Relaxed structures from a DFT study of SiH3N(CH3)2 adsorbed on Si-terminated NiSi2(111) precovered with 15.6 Si per nm²

They can include metastable forms and reference structures, such as a clean host or a free molecule. Learned potentials proposed many of the starting structures, and made any amorphous part.

A slab (C2H9NNi36Si91), relaxed in rev-vdW-DF2 with the first 54 atoms held:
139
Lattice="11.5344 0 0 -5.7672 9.9891 0 0 0 32.5" pbc="T T F"
Si 0 2.22 6
Si 3.845 2.22 6
Si 7.69 2.22 6
Si -1.922 5.55 6
Si 1.922 5.55 6
Si 5.767 5.55 6
Si -3.845 8.879 6
Si 0 8.879 6
Si 3.845 8.879 6
Ni 1.922 1.11 6.785
Ni 5.767 1.11 6.785
Ni 9.612 1.11 6.785
Ni 0 4.44 6.785
Ni 3.845 4.44 6.785
Ni 7.69 4.44 6.785
Ni -1.922 7.769 6.785
Ni 1.922 7.769 6.785
Ni 5.767 7.769 6.785
Si 0 0 7.57
Si 3.845 0 7.57
Si 7.69 0 7.57
Si -1.922 3.33 7.57
Si 1.922 3.33 7.57
Si 5.767 3.33 7.57
Si -3.845 6.659 7.57
Si 0 6.659 7.57
Si 3.845 6.659 7.57
Si 1.922 1.11 9.139
Si 5.767 1.11 9.139
Si 9.612 1.11 9.139
Si 0 4.44 9.139
Si 3.845 4.44 9.139
Si 7.69 4.44 9.139
Si -1.922 7.769 9.139
Si 1.922 7.769 9.139
Si 5.767 7.769 9.139
Ni 0 0 9.924
Ni 3.845 0 9.924
Ni 7.69 0 9.924
Ni -1.922 3.33 9.924
Ni 1.922 3.33 9.924
Ni 5.767 3.33 9.924
Ni -3.845 6.659 9.924
Ni 0 6.659 9.924
Ni 3.845 6.659 9.924
Si 0 2.22 10.709
Si 3.845 2.22 10.709
Si 7.69 2.22 10.709
Si -1.922 5.55 10.709
Si 1.922 5.55 10.709
Si 5.767 5.55 10.709
Si -3.845 8.879 10.709
Si 0 8.879 10.709
Si 3.845 8.879 10.709
Si -1.899 3.315 12.276
Si 1.948 3.315 12.269
Si 5.791 3.315 12.277
Si -3.823 6.646 12.277
Si 0.024 6.645 12.279
Si 3.867 6.647 12.277
Si -5.745 9.977 12.278
Si -1.897 9.974 12.277
Si 1.945 9.975 12.283
Ni 0.027 2.211 13.056
Ni 3.867 2.204 13.06
Ni 7.714 2.205 13.078
Ni -1.898 5.533 13.064
Ni 1.946 5.531 13.058
Ni 5.786 5.536 13.065
Ni -3.822 8.868 13.066
Ni 0.024 8.865 13.08
Ni 3.865 8.867 13.082
Si 1.945 1.099 13.859
Si 5.786 1.099 13.859
Si 9.645 1.102 13.856
Si 0.026 4.426 13.861
Si 3.868 4.421 13.86
Si 7.712 4.43 13.86
Si 1.946 7.744 13.858
Si -1.903 7.751 13.86
Si 5.793 7.754 13.861
Si 0.045 2.203 15.405
Si 3.881 2.193 15.41
Si 7.731 2.195 15.429
Si -1.882 5.522 15.414
Si 1.968 5.518 15.409
Si 5.804 5.528 15.414
Si -3.806 8.856 15.415
Si 0.042 8.855 15.432
Si 3.88 8.859 15.43
Ni 1.965 1.085 16.221
Ni 5.805 1.09 16.229
Ni 9.678 1.096 16.221
Ni 0.056 4.414 16.226
Ni 3.895 4.402 16.223
Ni 7.732 4.418 16.221
Ni -1.878 7.734 16.22
Ni 1.969 7.721 16.224
Ni 5.812 7.747 16.222
Si 1.975 9.96 16.892
Si -1.878 3.316 16.959
Si 1.967 3.302 16.969
Si 5.814 3.308 16.97
Si -3.808 6.636 16.968
Si 0.039 6.631 16.968
Si 3.895 6.625 16.958
Si -5.721 9.963 16.966
Si -1.886 9.958 16.953
Si 1.824 1.158 18.63
Si 3.769 4.444 18.627
Si -0.039 4.466 18.631
Si 7.619 4.473 18.634
Si -1.99 7.776 18.632
Si 5.709 7.801 18.633
Si 9.568 1.147 18.65
Si 5.656 1.168 18.654
Si 1.855 7.759 18.652
Si 7.61 0.023 19.42
Si 3.737 0.019 19.535
Si 11.475 0.022 19.611
Si 1.861 3.354 19.628
Si 5.696 3.378 19.61
Si 9.565 3.377 19.563
Si -0.07 6.667 19.607
Si 3.797 6.656 19.561
Si 7.624 6.682 19.605
H 3.562 8.829 21.814
H 9.302 1.266 21.851
N 7.592 0.031 22.026
H 7.763 2.144 22.064
H 2.052 7.913 22.074
H 5.258 1.237 22.191
H -0.476 8.745 22.162
C 8.332 1.255 22.374
C 2.605 8.819 22.363
Si 5.936 0 22.661
H 2.833 8.771 23.445
H 8.53 1.317 23.462
H 0.217 9.97 24.16

A slab (C2H9NNi36Si91), relaxed in rev-vdW-DF2 with the first 54 atoms held:
139
Lattice="11.5344 0 0 -5.7672 9.9891 0 0 0 32.5" pbc="T T F"
Si 0 2.22 6
Si 3.845 2.22 6
Si 7.69 2.22 6
Si -1.922 5.55 6
Si 1.922 5.55 6
Si 5.767 5.55 6
Si -3.845 8.879 6
Si 0 8.879 6
Si 3.845 8.879 6
Ni 1.922 1.11 6.785
Ni 5.767 1.11 6.785
Ni 9.612 1.11 6.785
Ni 0 4.44 6.785
Ni 3.845 4.44 6.785
Ni 7.69 4.44 6.785
Ni -1.922 7.769 6.785
Ni 1.922 7.769 6.785
Ni 5.767 7.769 6.785
Si 0 0 7.57
Si 3.845 0 7.57
Si 7.69 0 7.57
Si -1.922 3.33 7.57
Si 1.922 3.33 7.57
Si 5.767 3.33 7.57
Si -3.845 6.659 7.57
Si 0 6.659 7.57
Si 3.845 6.659 7.57
Si 1.922 1.11 9.139
Si 5.767 1.11 9.139
Si 9.612 1.11 9.139
Si 0 4.44 9.139
Si 3.845 4.44 9.139
Si 7.69 4.44 9.139
Si -1.922 7.769 9.139
Si 1.922 7.769 9.139
Si 5.767 7.769 9.139
Ni 0 0 9.924
Ni 3.845 0 9.924
Ni 7.69 0 9.924
Ni -1.922 3.33 9.924
Ni 1.922 3.33 9.924
Ni 5.767 3.33 9.924
Ni -3.845 6.659 9.924
Ni 0 6.659 9.924
Ni 3.845 6.659 9.924
Si 0 2.22 10.709
Si 3.845 2.22 10.709
Si 7.69 2.22 10.709
Si -1.922 5.55 10.709
Si 1.922 5.55 10.709
Si 5.767 5.55 10.709
Si -3.845 8.879 10.709
Si 0 8.879 10.709
Si 3.845 8.879 10.709
Si -1.897 3.315 12.277
Si 1.946 3.316 12.283
Si 5.79 3.318 12.278
Si -3.818 6.644 12.269
Si 0.025 6.644 12.277
Si 3.868 6.645 12.277
Si -5.743 9.975 12.279
Si -1.9 9.977 12.277
Si 1.945 9.976 12.277
Ni 0.025 2.206 13.08
Ni 3.865 2.208 13.082
Ni 7.713 2.209 13.066
Ni -1.9 5.534 13.06
Ni 1.947 5.535 13.078
Ni 5.794 5.541 13.056
Ni -3.82 8.861 13.058
Ni 0.02 8.866 13.065
Ni 3.869 8.863 13.064
Si 1.946 1.085 13.858
Si 5.793 1.095 13.861
Si 9.632 1.092 13.86
Si 0.019 4.429 13.86
Si 3.878 4.432 13.857
Si 7.713 4.428 13.859
Si -1.899 7.751 13.86
Si 1.945 7.76 13.86
Si 5.793 7.756 13.861
Si 0.043 2.196 15.432
Si 3.881 2.2 15.43
Si 7.729 2.197 15.415
Si -1.886 5.523 15.411
Si 1.964 5.525 15.429
Si 5.813 5.533 15.406
Si -3.799 8.848 15.408
Si 0.037 8.858 15.414
Si 3.886 8.852 15.414
Ni 1.97 1.062 16.224
Ni 5.813 1.088 16.222
Ni 9.657 1.075 16.22
Ni 0.038 4.42 16.23
Ni 3.911 4.426 16.222
Ni 7.733 4.415 16.222
Ni -1.872 7.732 16.223
Ni 1.965 7.748 16.221
Ni 5.824 7.744 16.225
Si 1.975 3.301 16.892
Si -1.886 3.299 16.953
Si 5.814 3.304 16.966
Si -3.8 6.633 16.969
Si 0.048 6.638 16.97
Si 3.89 6.646 16.958
Si -5.728 9.961 16.968
Si -1.872 9.955 16.958
Si 1.96 9.966 16.968
Si 5.711 1.143 18.633
Si 9.546 1.118 18.632
Si 7.593 4.489 18.63
Si -1.996 7.776 18.628
Si 1.853 7.804 18.634
Si 5.73 7.797 18.63
Si 1.857 1.101 18.652
Si -0.109 4.498 18.655
Si 3.803 4.478 18.65
Si 1.846 3.354 19.422
Si 9.506 3.35 19.536
Si 7.626 0.024 19.605
Si 11.467 0.008 19.606
Si 5.71 3.353 19.611
Si -0.069 6.709 19.611
Si 3.8 6.708 19.562
Si 7.63 6.684 19.628
Si -1.968 9.987 19.562
H 3.575 2.186 21.821
H 3.532 4.613 21.852
N 1.831 3.367 22.035
H 2.073 1.261 22.09
H 1.988 5.481 22.065
H -0.465 2.081 22.167
H -0.508 4.562 22.199
C 2.62 2.172 22.373
C 2.563 4.597 22.378
Si 0.175 3.327 22.669
H 2.853 2.13 23.455
H 2.763 4.664 23.465
H 0.221 3.307 24.168

A slab (C2H9NNi36Si91), relaxed in rev-vdW-DF2 with the first 54 atoms held:
139
Lattice="11.5344 0 0 -5.7672 9.9891 0 0 0 32.5" pbc="T T F"
Si 0 2.22 6
Si 3.845 2.22 6
Si 7.69 2.22 6
Si -1.922 5.55 6
Si 1.922 5.55 6
Si 5.767 5.55 6
Si -3.845 8.879 6
Si 0 8.879 6
Si 3.845 8.879 6
Ni 1.922 1.11 6.785
Ni 5.767 1.11 6.785
Ni 9.612 1.11 6.785
Ni 0 4.44 6.785
Ni 3.845 4.44 6.785
Ni 7.69 4.44 6.785
Ni -1.922 7.769 6.785
Ni 1.922 7.769 6.785
Ni 5.767 7.769 6.785
Si 0 0 7.57
Si 3.845 0 7.57
Si 7.69 0 7.57
Si -1.922 3.33 7.57
Si 1.922 3.33 7.57
Si 5.767 3.33 7.57
Si -3.845 6.659 7.57
Si 0 6.659 7.57
Si 3.845 6.659 7.57
Si 1.922 1.11 9.139
Si 5.767 1.11 9.139
Si 9.612 1.11 9.139
Si 0 4.44 9.139
Si 3.845 4.44 9.139
Si 7.69 4.44 9.139
Si -1.922 7.769 9.139
Si 1.922 7.769 9.139
Si 5.767 7.769 9.139
Ni 0 0 9.924
Ni 3.845 0 9.924
Ni 7.69 0 9.924
Ni -1.922 3.33 9.924
Ni 1.922 3.33 9.924
Ni 5.767 3.33 9.924
Ni -3.845 6.659 9.924
Ni 0 6.659 9.924
Ni 3.845 6.659 9.924
Si 0 2.22 10.709
Si 3.845 2.22 10.709
Si 7.69 2.22 10.709
Si -1.922 5.55 10.709
Si 1.922 5.55 10.709
Si 5.767 5.55 10.709
Si -3.845 8.879 10.709
Si 0 8.879 10.709
Si 3.845 8.879 10.709
Si -1.897 3.317 12.278
Si 1.946 3.317 12.283
Si 5.789 3.317 12.277
Si -3.819 6.645 12.269
Si 0.026 6.646 12.277
Si 3.869 6.646 12.279
Si -5.743 9.976 12.277
Si -1.901 9.976 12.278
Si 1.945 9.977 12.277
Ni 0.025 2.206 13.077
Ni 3.865 2.208 13.081
Ni 7.711 2.21 13.065
Ni -1.898 5.538 13.06
Ni 1.947 5.536 13.079
Ni 5.795 5.538 13.059
Ni -3.824 8.861 13.056
Ni 0.021 8.865 13.066
Ni 3.871 8.867 13.064
Si 1.945 1.085 13.856
Si 5.793 1.095 13.861
Si 9.631 1.096 13.86
Si 0.018 4.429 13.859
Si 3.878 4.432 13.858
Si 7.716 4.429 13.86
Si -1.901 7.756 13.86
Si 1.948 7.761 13.86
Si 5.792 7.754 13.861
Si 0.042 2.197 15.429
Si 3.88 2.2 15.43
Si 7.726 2.199 15.414
Si -1.882 5.532 15.411
Si 1.964 5.526 15.431
Si 5.817 5.527 15.409
Si -3.807 8.849 15.405
Si 0.039 8.857 15.416
Si 3.889 8.858 15.414
Ni 1.968 1.061 16.22
Ni 5.809 1.083 16.222
Ni 9.652 1.084 16.221
Ni 0.037 4.417 16.228
Ni 3.909 4.423 16.223
Ni 7.746 4.415 16.223
Ni -1.879 7.745 16.222
Ni 1.975 7.748 16.22
Ni 5.817 7.734 16.225
Si 1.973 3.299 16.897
Si -1.88 3.301 16.97
Si 5.821 3.304 16.959
Si -3.799 6.635 16.97
Si 0.045 6.643 16.954
Si 3.889 6.64 16.968
Si -5.732 9.958 16.959
Si -1.877 9.963 16.966
Si 1.961 9.969 16.969
Si 1.869 1.13 18.648
Si 5.712 1.145 18.634
Si 9.55 1.155 18.634
Si 3.82 4.502 18.65
Si 7.647 4.502 18.628
Si -2.01 7.83 18.631
Si 1.883 7.824 18.633
Si 5.725 7.792 18.631
Si -0.102 4.506 18.652
Si 1.865 3.386 19.427
Si -0.068 6.742 19.538
Si 3.796 0.042 19.611
Si 7.638 0.045 19.604
Si 11.472 0.019 19.565
Si 5.745 3.373 19.564
Si 9.537 3.367 19.61
Si 3.804 6.715 19.606
Si 7.639 6.701 19.626
H 3.743 2.483 21.838
H 1.62 1.304 21.876
H 0.098 2.204 22.108
N 1.85 3.397 22.081
H 3.792 4.244 22.125
H -0.351 4.827 22.214
H 1.819 6.025 22.197
C 1.153 2.146 22.413
C 3.281 3.31 22.404
Si 1.054 4.852 22.699
H 1.201 1.926 23.498
H 3.446 3.119 23.482
H 1.075 4.839 24.199

A slab (C2H9NNi36Si91), relaxed in rev-vdW-DF2 with the first 54 atoms held:
139
Lattice="11.5344 0 0 -5.7672 9.9891 0 0 0 32.5" pbc="T T F"
Si 0 2.22 6
Si 3.845 2.22 6
Si 7.69 2.22 6
Si -1.922 5.55 6
Si 1.922 5.55 6
Si 5.767 5.55 6
Si -3.845 8.879 6
Si 0 8.879 6
Si 3.845 8.879 6
Ni 1.922 1.11 6.785
Ni 5.767 1.11 6.785
Ni 9.612 1.11 6.785
Ni 0 4.44 6.785
Ni 3.845 4.44 6.785
Ni 7.69 4.44 6.785
Ni -1.922 7.769 6.785
Ni 1.922 7.769 6.785
Ni 5.767 7.769 6.785
Si 0 0 7.57
Si 3.845 0 7.57
Si 7.69 0 7.57
Si -1.922 3.33 7.57
Si 1.922 3.33 7.57
Si 5.767 3.33 7.57
Si -3.845 6.659 7.57
Si 0 6.659 7.57
Si 3.845 6.659 7.57
Si 1.922 1.11 9.139
Si 5.767 1.11 9.139
Si 9.612 1.11 9.139
Si 0 4.44 9.139
Si 3.845 4.44 9.139
Si 7.69 4.44 9.139
Si -1.922 7.769 9.139
Si 1.922 7.769 9.139
Si 5.767 7.769 9.139
Ni 0 0 9.924
Ni 3.845 0 9.924
Ni 7.69 0 9.924
Ni -1.922 3.33 9.924
Ni 1.922 3.33 9.924
Ni 5.767 3.33 9.924
Ni -3.845 6.659 9.924
Ni 0 6.659 9.924
Ni 3.845 6.659 9.924
Si 0 2.22 10.709
Si 3.845 2.22 10.709
Si 7.69 2.22 10.709
Si -1.922 5.55 10.709
Si 1.922 5.55 10.709
Si 5.767 5.55 10.709
Si -3.845 8.879 10.709
Si 0 8.879 10.709
Si 3.845 8.879 10.709
Si -1.897 3.315 12.269
Si 1.947 3.315 12.276
Si 5.792 3.315 12.279
Si -3.822 6.646 12.278
Si 0.021 6.646 12.279
Si 3.867 6.646 12.277
Si -5.742 9.975 12.277
Si -1.899 9.975 12.283
Si 1.944 9.976 12.276
Ni 0.023 2.207 13.058
Ni 3.869 2.205 13.078
Ni 7.718 2.207 13.056
Ni -1.902 5.532 13.06
Ni 1.943 5.534 13.065
Ni 5.792 5.536 13.065
Ni -3.82 8.865 13.079
Ni 0.021 8.868 13.082
Ni 3.866 8.869 13.063
Si 1.94 1.1 13.86
Si 5.801 1.102 13.857
Si 9.639 1.098 13.861
Si 0.021 4.424 13.858
Si 3.869 4.43 13.86
Si 7.713 4.422 13.86
Si -1.899 7.746 13.857
Si 1.948 7.753 13.859
Si 5.785 7.755 13.86
Si 0.039 2.2 15.408
Si 3.885 2.194 15.429
Si 7.739 2.195 15.405
Si -1.887 5.519 15.41
Si 1.96 5.526 15.414
Si 5.808 5.527 15.416
Si -3.804 8.857 15.432
Si 0.036 8.859 15.43
Si 3.881 8.858 15.412
Ni 1.958 1.091 16.229
Ni 5.833 1.095 16.223
Ni 9.668 1.085 16.224
Ni 0.041 4.413 16.221
Ni 3.894 4.418 16.222
Ni 7.738 4.402 16.224
Ni -1.875 7.723 16.224
Ni 1.966 7.742 16.219
Ni 5.805 7.745 16.222
Si -1.872 9.963 16.894
Si -1.879 3.303 16.968
Si 1.965 3.314 16.959
Si 5.808 3.309 16.967
Si -3.811 6.627 16.951
Si 0.048 6.63 16.964
Si 3.882 6.637 16.968
Si -5.725 9.962 16.971
Si 1.975 9.962 16.959
Si 9.561 1.154 18.629
Si 7.638 4.429 18.631
Si -0.089 4.473 18.627
Si 3.795 4.471 18.633
Si -1.974 7.762 18.648
Si 1.867 7.788 18.63
Si 5.692 7.801 18.636
Si 5.738 1.149 18.651
Si 1.817 1.159 18.657
Si 3.782 0.023 19.422
Si 7.617 6.652 19.533
Si 7.662 0.02 19.569
Si 11.452 0.024 19.611
Si 9.558 3.35 19.629
Si 1.846 3.39 19.561
Si 5.715 3.36 19.614
Si -0.044 6.673 19.6
Si 3.786 6.681 19.607
H 5.638 1.059 21.876
H 3.492 2.189 21.882
N 3.762 0.098 22.058
H 1.991 1.258 22.131
H -1.991 7.46 22.111
H -0.047 9.275 22.062
H -4.185 8.615 22.152
C 5.191 0.193 22.392
C 3.05 1.333 22.418
Si -2.78 8.606 22.641
H 5.35 0.324 23.48
H 3.113 1.54 23.504
H -2.763 8.585 24.14

A slab (C2H9NNi36Si91), relaxed in rev-vdW-DF2 with the first 54 atoms held:
139
Lattice="11.5344 0 0 -5.7672 9.9891 0 0 0 32.5" pbc="T T F"
Si 0 2.22 6
Si 3.845 2.22 6
Si 7.69 2.22 6
Si -1.922 5.55 6
Si 1.922 5.55 6
Si 5.767 5.55 6
Si -3.845 8.879 6
Si 0 8.879 6
Si 3.845 8.879 6
Ni 1.922 1.11 6.785
Ni 5.767 1.11 6.785
Ni 9.612 1.11 6.785
Ni 0 4.44 6.785
Ni 3.845 4.44 6.785
Ni 7.69 4.44 6.785
Ni -1.922 7.769 6.785
Ni 1.922 7.769 6.785
Ni 5.767 7.769 6.785
Si 0 0 7.57
Si 3.845 0 7.57
Si 7.69 0 7.57
Si -1.922 3.33 7.57
Si 1.922 3.33 7.57
Si 5.767 3.33 7.57
Si -3.845 6.659 7.57
Si 0 6.659 7.57
Si 3.845 6.659 7.57
Si 1.922 1.11 9.139
Si 5.767 1.11 9.139
Si 9.612 1.11 9.139
Si 0 4.44 9.139
Si 3.845 4.44 9.139
Si 7.69 4.44 9.139
Si -1.922 7.769 9.139
Si 1.922 7.769 9.139
Si 5.767 7.769 9.139
Ni 0 0 9.924
Ni 3.845 0 9.924
Ni 7.69 0 9.924
Ni -1.922 3.33 9.924
Ni 1.922 3.33 9.924
Ni 5.767 3.33 9.924
Ni -3.845 6.659 9.924
Ni 0 6.659 9.924
Ni 3.845 6.659 9.924
Si 0 2.22 10.709
Si 3.845 2.22 10.709
Si 7.69 2.22 10.709
Si -1.922 5.55 10.709
Si 1.922 5.55 10.709
Si 5.767 5.55 10.709
Si -3.845 8.879 10.709
Si 0 8.879 10.709
Si 3.845 8.879 10.709
Si -1.9 3.315 12.278
Si 1.945 3.316 12.277
Si 5.79 3.316 12.274
Si -3.823 6.645 12.278
Si 0.023 6.645 12.278
Si 3.868 6.645 12.279
Si -5.744 9.975 12.28
Si -1.9 9.975 12.277
Si 1.946 9.975 12.277
Ni 0.023 2.205 13.069
Ni 3.869 2.207 13.06
Ni 7.71 2.206 13.063
Ni -1.901 5.535 13.068
Ni 1.945 5.535 13.067
Ni 5.789 5.534 13.066
Ni -3.823 8.866 13.07
Ni 0.023 8.867 13.066
Ni 3.867 8.865 13.071
Si 1.949 1.098 13.858
Si 5.789 1.097 13.863
Si 9.632 1.098 13.859
Si 0.023 4.426 13.864
Si 3.868 4.423 13.863
Si 7.712 4.424 13.863
Si -1.898 7.755 13.862
Si 1.943 7.754 13.862
Si 5.79 7.753 13.861
Si 0.04 2.194 15.421
Si 3.887 2.197 15.409
Si 7.726 2.196 15.414
Si -1.884 5.525 15.419
Si 1.962 5.524 15.419
Si 5.806 5.523 15.418
Si -3.806 8.856 15.421
Si 0.039 8.856 15.417
Si 3.883 8.855 15.425
Ni 1.978 1.087 16.216
Ni 5.812 1.084 16.225
Ni 9.654 1.086 16.219
Ni 0.046 4.411 16.227
Ni 3.892 4.409 16.226
Ni 7.734 4.409 16.226
Ni -1.875 7.743 16.224
Ni 1.967 7.74 16.224
Ni 5.813 7.739 16.222
Si -5.721 9.967 16.947
Si -1.881 3.304 16.97
Si 1.966 3.304 16.971
Si 5.809 3.303 16.974
Si -3.801 6.632 16.964
Si 0.041 6.632 16.971
Si 3.886 6.63 16.966
Si -1.879 9.963 16.969
Si 1.963 9.963 16.964
Si 1.881 1.13 18.631
Si 5.702 1.135 18.637
Si 9.547 1.132 18.635
Si 3.79 4.442 18.639
Si 7.633 4.443 18.638
Si -0.052 4.453 18.64
Si -1.969 7.79 18.635
Si 1.862 7.783 18.638
Si 5.712 7.764 18.64
Si 11.485 0.001 19.523
Si 3.795 0.013 19.602
Si 7.626 0.016 19.573
Si 1.87 3.338 19.604
Si 5.715 3.342 19.61
Si 9.562 3.342 19.599
Si -0.053 6.669 19.601
Si 3.787 6.662 19.577
Si 7.65 6.663 19.572
H 10.029 0.644 22.304
H -3.793 8.69 22.277
H 6.56 6.559 22.397
H 3.077 8.475 22.396
H 1.089 0.219 22.573
N 5.676 8.459 22.641
H 4.808 6.535 22.719
C -4.598 9.153 22.876
C 5.751 7.041 22.976
Si 4.187 9.296 22.964
H -4.286 9.12 23.94
H 5.96 6.868 24.052
H 3.912 9.508 24.427

A slab (C2H9NNi36Si91), relaxed in rev-vdW-DF2 with the first 54 atoms held:
139
Lattice="11.5344 0 0 -5.7672 9.9891 0 0 0 32.5" pbc="T T F"
Si 0 2.22 6
Si 3.845 2.22 6
Si 7.69 2.22 6
Si -1.922 5.55 6
Si 1.922 5.55 6
Si 5.767 5.55 6
Si -3.845 8.879 6
Si 0 8.879 6
Si 3.845 8.879 6
Ni 1.922 1.11 6.785
Ni 5.767 1.11 6.785
Ni 9.612 1.11 6.785
Ni 0 4.44 6.785
Ni 3.845 4.44 6.785
Ni 7.69 4.44 6.785
Ni -1.922 7.769 6.785
Ni 1.922 7.769 6.785
Ni 5.767 7.769 6.785
Si 0 0 7.57
Si 3.845 0 7.57
Si 7.69 0 7.57
Si -1.922 3.33 7.57
Si 1.922 3.33 7.57
Si 5.767 3.33 7.57
Si -3.845 6.659 7.57
Si 0 6.659 7.57
Si 3.845 6.659 7.57
Si 1.922 1.11 9.139
Si 5.767 1.11 9.139
Si 9.612 1.11 9.139
Si 0 4.44 9.139
Si 3.845 4.44 9.139
Si 7.69 4.44 9.139
Si -1.922 7.769 9.139
Si 1.922 7.769 9.139
Si 5.767 7.769 9.139
Ni 0 0 9.924
Ni 3.845 0 9.924
Ni 7.69 0 9.924
Ni -1.922 3.33 9.924
Ni 1.922 3.33 9.924
Ni 5.767 3.33 9.924
Ni -3.845 6.659 9.924
Ni 0 6.659 9.924
Ni 3.845 6.659 9.924
Si 0 2.22 10.709
Si 3.845 2.22 10.709
Si 7.69 2.22 10.709
Si -1.922 5.55 10.709
Si 1.922 5.55 10.709
Si 5.767 5.55 10.709
Si -3.845 8.879 10.709
Si 0 8.879 10.709
Si 3.845 8.879 10.709
Si -1.899 3.316 12.284
Si 1.947 3.316 12.286
Si 5.791 3.301 12.261
Si -3.815 6.642 12.283
Si 0.024 6.646 12.285
Si 3.861 6.641 12.281
Si -5.744 9.984 12.281
Si -1.886 9.983 12.261
Si 1.935 9.982 12.26
Ni 0.026 2.201 13.094
Ni 3.882 2.198 13.062
Ni 7.701 2.199 13.059
Ni -1.903 5.538 13.096
Ni 1.951 5.536 13.094
Ni 5.789 5.501 13.057
Ni -3.792 8.885 13.058
Ni 0.023 8.881 13.059
Ni 3.841 8.882 13.052
Si 5.789 7.756 13.677
Si 1.966 1.112 13.876
Si 5.794 1.096 13.897
Si 9.619 1.11 13.866
Si 0.024 4.426 13.895
Si 3.865 4.401 13.876
Si 7.717 4.403 13.871
Si -1.877 7.763 13.87
Si 1.925 7.764 13.865
Si 3.896 2.191 15.414
Si 7.711 2.193 15.411
Si 5.805 5.487 15.405
Si -3.773 8.878 15.407
Si 0.034 8.877 15.411
Si 3.849 8.877 15.4
Si 0.037 2.186 15.457
Si -1.895 5.533 15.458
Si 1.971 5.536 15.457
Ni 5.811 7.743 15.908
Ni 9.624 1.107 16.24
Ni -1.859 7.76 16.247
Ni 1.931 7.762 16.239
Ni 1.991 1.101 16.256
Ni 5.809 1.088 16.292
Ni 0.044 4.415 16.273
Ni 3.888 4.383 16.256
Ni 7.73 4.389 16.25
Si 3.972 6.69 16.785
Si 7.642 6.687 16.806
Si 5.804 9.862 16.784
Si -1.877 3.312 17.008
Si 1.958 3.31 17.011
Si 5.81 3.31 17.015
Si 0.038 6.63 17.006
Si -1.882 9.964 17.011
Si 1.967 9.965 17.007
Si 5.76 1.129 18.695
Si 2.018 1.183 18.692
Si 9.486 1.186 18.682
Si 3.833 4.32 18.695
Si 7.671 4.33 18.685
Si -0.019 4.452 18.69
Si -1.834 7.843 18.677
Si 1.792 7.848 18.678
Si -0.014 0.027 19.13
Si 3.806 6.658 19.13
Si -3.828 6.654 19.172
Si 3.885 0.036 19.7
Si 7.639 0.033 19.707
Si -1.93 3.344 19.715
Si 1.901 3.344 19.734
Si 5.759 3.291 19.724
Si -0.014 6.664 19.712
Si 5.749 7.777 19.82
N 5.708 7.769 21.796
H 4.808 5.839 21.892
H 6.593 5.828 21.935
H 3.586 7.955 21.871
H 4.467 9.507 21.902
H 1.353 0.044 21.971
H -3.161 7.865 21.996
C 5.696 6.354 22.29
C 4.472 8.471 22.27
Si -4.34 8.635 22.459
H 5.663 6.345 23.391
H 4.438 8.462 23.371
H -4.52 8.548 23.938
